Calculated properties

* non-crystalline SiO₂ with 1 mol of OH per 6 mol of Si (simulation cell Si₃₆O₇₅H₆), reaction Si-OH + CH3OH → Si-OCH3 + H2O of one molecule with one Si-OH bond, attack at Si 4-fold coordinated by O, leaving O linked to 1 H and 1 Si with a 115° bond angle, one 1.62 Å bond chosen for low product energy: PBE0-D3(BJ) on r²SCAN+rVV10 geometries (remark: barely checked against measurements; the glass is a bond-switching model; probably about 0.2 eV too low, to judge by coupled cluster on molecules) ΔE‡ (relative to the separated gas molecule and glass) 1.09 eV, activation energy E_a from the lowest-energy pre-reaction state at the bond 1.72 eV
* amorphous GeSe₂ network, reaction Ge-Se + HF → Ge-F + H-Se of one molecule with one Ge-Se bond, lowest-lying among such bonds considered: r²SCAN on r²SCAN+rVV10 geometries (remark: barely checked against measurements; a learned potential made the glass; probably about 0.2 eV too low, to judge by coupled cluster on molecules) ΔE‡ (relative to the separated gas molecule and glass) 0.49 eV
* amorphous HfO₂ network, reaction Hf-O + H2S → Hf-SH + H-O of one molecule with one Hf-O bond, lowest-lying among such bonds considered: PBE0-D3(BJ) on r²SCAN+rVV10 geometries (remark: barely checked against measurements; a learned potential made the glass; probably about 0.2 eV too low, to judge by coupled cluster on molecules; the search is unsure in glasses with a metal; the molecule may have easier ways to react; the attacked bond doesn't fully break; a higher saddle may lie on the way) ΔE‡ (relative to the separated gas molecule and glass) 1.03 eV
* α-cristobalite SiO₂(101) surface with 4.9 NH₂ groups per nm², etch step (*O)3SiF + HCl(g) → (*O)2SiClF + *OH (HCl breaking the Si-O back bond), 1.63 nm² slab model: HSE06-D3(BJ)//r²SCAN+rVV10 with a ωB97M-V cluster correction (remark: r2SCAN+rVV10 missed its lab check on barriers; the surface is metastable, as it has a lower form) transition state energy E_TS referenced to the free reactants 1.11 eV, backward activation energy E_a,b 0.42 eV
* porous OSG (SiCOH) with CH3/Si = 2/3 (Si₂₇C₁₈O₄₅H₅₄ cell), reaction Si-CH3 + H2S → Si-SH + CH4 of one molecule with one Si-CH3 bond, at one 1.84 Å bond picked as typical, with the attacked Si bonded to O at 1.62, O at 1.62, O at 1.64 and C at 1.84 Å, and the leaving C to H at 1.09, H at 1.09, H at 1.10 and Si at 1.84 Å at angles of 111°, 111° and 111° to the bond: r²SCAN on r²SCAN+rVV10 geometries (remark: barely checked against measurements; the glass is a bond-switching model; probably about 0.2 eV too low, to judge by coupled cluster on molecules) ΔE‡ (relative to the separated gas molecule and glass) 2.44 eV, activation energy E_a from the lowest-energy pre-reaction state at the bond 2.58 eV
* SiOCN (amorphous, 11 at% H, model formula Si₄₀O₄₀N₁₈C₁₀H₁₄), reaction Si-O + CH3OH → Si-OCH3 + H-O of one molecule with one Si-O bond, average of 3 typical bonds: PBE0-D3(BJ) on r²SCAN+rVV10 geometries (remark: barely checked against measurements; the glass is a bond-switching model; probably about 0.2 eV too low, to judge by coupled cluster on molecules; at some sites the attacked bond doesn't fully break; at some sites a higher saddle may lie on the way) ΔE‡ (relative to the separated gas molecule and glass) 2.26 eV, activation energy E_a from the lowest-energy pre-reaction state at the bond 2.83 eV
* amorphous As2Se3, reaction As-As + HF → As-F + H-As of one molecule with one As-As bond, at one 2.46 Å bond picked as typical, with the attacked As bonded to 2 Se and 1 As, and the leaving As to 2 Se and 1 As at angles of 88° and 105° to the bond: r²SCAN+rVV10 (remark: barely checked against measurements; a learned potential made the glass; probably about 0.2 eV too low, to judge by coupled cluster on molecules; the highest of 2 saddles) ΔE‡ (relative to the separated gas molecule and glass) 1.51 eV, activation energy E_a from the lowest-energy pre-reaction state at the bond 1.96 eV
* β-Si3N4(10-10) with 4.5 NH2 and 4.5 NH per nm², etch step (*N)3SiF + HCl(g) → (*N)2SiClF + *NH (HCl breaking the Si-N back bond), 1.32 nm² cell: r²SCAN+rVV10 (remark: this method missed its lab check on barriers; a higher saddle may lie on the way) transition state energy E_TS referenced to the free reactants 0.84 eV, backward activation energy E_a,b 0.39 eV
* amorphous LaAlO₃ network, reaction Al-O + H2 → Al-H + H-O of one molecule with one Al-O bond, at one typical 1.78 Å bond of the attacked AlO4 unit, leaving O shared by 2 Al and 1 La, its other bonds at 114° and 122° to this one: rev-vdW-DF2 on r²SCAN+rVV10 geometries (remark: barely checked against measurements; a learned potential made the glass; other bonds change too; probably about 0.2 eV too low, to judge by coupled cluster on molecules; the search is unsure in glasses with a metal) ΔE‡ (relative to the separated gas molecule and glass) 2.12 eV
* (2×1)-reconstructed Si(100) carrying one Cl on every dimer atom, etch step (*Ge)2(*GeCl)SiCl + Cl(g) → (*Ge)(*GeCl)SiCl2 + *Ge• (Cl• breaking the Si-Ge back bond, from the Si side; Ge in place of three of the site's Si neighbours), A = 1.18 nm² per surface cell: RPBE//r²SCAN+rVV10 (remark: r2SCAN+rVV10 missed its lab check on barriers; its electronic state is in doubt; semilocal DFT tends to lower or remove radicals' barriers; the saddle covers only part of the step; the saddle may be that of another motion; without the halogen atom's spin-orbit coupling) apparent activation barrier relative to the separated reactants -0.51 eV
* Si₃₂P₄O₇₄ model of phosphosilicate glass with one phosphorus atom per eight silicon atoms, reaction P=O + H2 → P(H)-OH of one molecule with one P=O bond, one typical 1.45 Å bond, attacked P center with r_P–O = 1.45/1.57/1.57/1.58 Å, O of P=O coordinated by 1 P: rev-vdW-DF2 on r²SCAN+rVV10 geometries (remark: barely checked against measurements; the glass is a bond-switching model; probably about 0.2 eV too low, to judge by coupled cluster on molecules) ΔE‡ (relative to the separated gas molecule and glass) 2.20 eV, activation energy E_a from the lowest-energy pre-reaction state at the bond 2.33 eV
* borosilicate glass (Si₃₀B₈O₇₂ model, Si:B = 15:4), reaction B-O + H2 → B-H + H-O of one molecule with one B-O bond, single site chosen for a low-energy product: bond length 1.38 Å, B under attack with 3 O neighbors, departing O with 2 B neighbors and a bond angle of 130°: PBE0-D3(BJ) on r²SCAN+rVV10 geometries (remark: barely checked against measurements; the glass is a bond-switching model; probably about 0.2 eV too low, to judge by coupled cluster on molecules) ΔE‡ (relative to the separated gas molecule and glass) 1.85 eV, activation energy E_a from the lowest-energy pre-reaction state at the bond 1.97 eV
* OSG network (SiCOH) of composition Si₂₂C₂₂O₃₃H₆₆ with as many CH3 groups as silicon atoms, reaction Si-CH3 + HBr → Si-Br + CH4 of one molecule with one Si-CH3 bond, single typical bond, r = 1.84 Å, target Si (O 1.62, O 1.63, O 1.63, C 1.84 Å), departing C (3 H, 1 Si, at 111°, 111°, 111° to the bond): rev-vdW-DF2 on r²SCAN+rVV10 geometries (remark: barely checked against measurements; the glass is a bond-switching model; probably about 0.2 eV too low, to judge by coupled cluster on molecules) ΔE‡ (relative to the separated gas molecule and glass) 1.55 eV, activation energy E_a from the lowest-energy pre-reaction state at the bond 1.66 eV
* amorphous GeSe, reaction Ge-Se + NH3 → Ge-NH2 + H-Se of one molecule with one Ge-Se bond, at one 2.4 Å bond picked as typical, with the attacked Ge bonded to 2 Se and 2 Ge, and the leaving Se to 2 Ge at an angle of 96° to the bond: r²SCAN+rVV10 (remark: barely checked against measurements; a learned potential made the glass; probably about 0.2 eV too low, to judge by coupled cluster on molecules; the highest of 2 saddles; the attacked bond doesn't fully break) ΔE‡ (relative to the separated gas molecule and glass) 1.70 eV
* amorphous Si2N2O with 1.7 NH2, 3.4 OH and 3.4 NH per nm², etch step (*NH)2(*O)Si(OH) + HCl(g) → (*NH)2(*O)SiCl + H2O(g) (HCl replacing OH), at the Si that starts bonded to O at 1.62, O at 1.66, N at 1.70 and N at 1.73 Å, whose 1.62 Å bond breaks, 1.18 nm² cell: r²SCAN+rVV10 (remark: this method missed its lab check on barriers; its edge-sharing tetrahedra may be unusually reactive; one patch of a glass that a learned potential made; one site of one small amorphous model; the surface is metastable, as it has a lower form) transition state energy E_TS referenced to the free reactants 0.84 eV, transition-state energy relative to the adsorbed products 1.05 eV
* amorphous MgSiO₃ network, reaction Si-O + H2 → Si-H + H-O of one molecule with one Si-O bond, one 1.62 Å bond screened for low product energy, nearest neighbours 4 O for the attacked Si and 1 Si plus 2 Mg for the leaving O, whose remaining bonds lie 91° and 170° from this one: r²SCAN+rVV10 (remark: barely checked against measurements; a learned potential made the glass; other bonds change too; probably about 0.2 eV too low, to judge by coupled cluster on molecules; the search is unsure in glasses with a metal) ΔE‡ (relative to the separated gas molecule and glass) 2.56 eV
* hydroxylated hexagonal La₂O₃(0001) surface with 10.0 OH/nm², reaction O-H* + TiCl4 → O-TiCl3* + HCl (first ligand exchange), lateral cell area of 1.20 nm²: rev-vdW-DF2//r²SCAN+rVV10 (remark: r2SCAN+rVV10 missed its lab check on barriers; the products lie above the transition state; the saddle covers only part of the step) relative energy of the transition state (zero = separated reactants) -2.43 eV
* amorphous TiSi₂O₆ network, reaction Si-O + H2O → Si-OH + H-O of one molecule with one Si-O bond, one typical bond, r = 1.61 Å, θ(Si–O–Si) = 155°, nearest neighbors of attacked Si: 4 O, of leaving O: 2 Si: r²SCAN on r²SCAN+rVV10 geometries (remark: barely checked against measurements; a learned potential made the glass; other bonds change too; probably about 0.2 eV too low, to judge by coupled cluster on molecules; the search is unsure in glasses with a metal) ΔE‡ (relative to the separated gas molecule and glass) 1.36 eV
* amorphous Nb₂O₅ network, reaction Nb-O + HBr → Nb-Br + H-O of one molecule with one Nb-O bond, one typical bond, r = 1.94 Å, θ(Nb–O–Nb) = 166°, nearest neighbors of attacked Nb: 7 O, of leaving O: 2 Nb: r²SCAN on r²SCAN+rVV10 geometries (remark: barely checked against measurements; a learned potential made the glass; probably about 0.2 eV too low, to judge by coupled cluster on molecules; the search is unsure in glasses with a metal; the attacked bond doesn't fully break) ΔE‡ (relative to the separated gas molecule and glass) 1.52 eV, activation energy E_a from the lowest-energy pre-reaction state at the bond 0.18 eV
* amorphous ZrSiO₄ network, reaction Si-O + H2 → Si-H + H-O of one molecule with one Si-O bond, at one typical 1.67 Å bond of the attacked SiO4 unit, leaving O shared by 1 Si and 2 Zr, its other bonds at 126° and 129° to this one: r²SCAN+rVV10 (remark: barely checked against measurements; a learned potential made the glass; probably about 0.2 eV too low, to judge by coupled cluster on molecules; the search is unsure in glasses with a metal) ΔE‡ (relative to the separated gas molecule and glass) 2.44 eV
* amorphous La₂Si₂O₇ network, reaction Si-O + H2 → Si-H + H-O of one molecule with one Si-O bond, at one typical 1.63 Å bond of the attacked SiO4 unit, leaving O shared by 1 Si and 2 La, its other bonds at 103° and 134° to this one: r²SCAN on r²SCAN+rVV10 geometries (remark: barely checked against measurements; a learned potential made the glass; other bonds change too; probably about 0.2 eV too low, to judge by coupled cluster on molecules; the search is unsure in glasses with a metal; the highest of 2 saddles) ΔE‡ (relative to the separated gas molecule and glass) 2.66 eV
* amorphous Si4O5N2, reaction Si-N + HCl → Si-Cl + H-N of one molecule with one Si-N bond, at one 1.75 Å bond picked for a low transition state, with the attacked Si bonded to 2 O and 2 N, and the leaving N to 3 Si at angles of 115° and 129° to the bond: r²SCAN+rVV10 (remark: barely checked against measurements; a learned potential made the glass; probably about 0.2 eV too low, to judge by coupled cluster on molecules; the attacked bond doesn't fully break) ΔE‡ (relative to the separated gas molecule and glass) 0.05 eV, activation energy E_a from the lowest-energy pre-reaction state at the bond 0.53 eV
* C(100)-(2×1):H diamond, singly H-terminated dimer atoms, etch step (*C)2(*CH)CH + H(g) → (*C)2CH2 + *CH• (H• breaking the C-C dimer bond), A = 1.01 nm² per surface cell: ωB97M-V//r²SCAN+rVV10 (remark: r2SCAN+rVV10 missed its lab check on barriers; semilocal DFT tends to lower or remove radicals' barriers) apparent activation barrier relative to the separated reactants 1.74 eV, activation barrier in the reverse direction 2.34 eV
* BPSG oxide with atomic ratios B/Si = 3/14 and P/Si = 2/14 (simulation cell Si₂₈B₆P₄O₇₅), reaction B-O + CH3OH → B-OCH3 + H-O of one molecule with one B-O bond, one scissile bond (1.37 Å, chosen for a low TS), attacked B center bound to 3 O, leaving-group O to 1 B and 1 Si at 125° to the scissile bond: r²SCAN+rVV10 (remark: barely checked against measurements; the glass is a bond-switching model; probably about 0.2 eV too low, to judge by coupled cluster on molecules) ΔE‡ (relative to the separated gas molecule and glass) 0.49 eV, activation energy E_a from the lowest-energy pre-reaction state at the bond 1.17 eV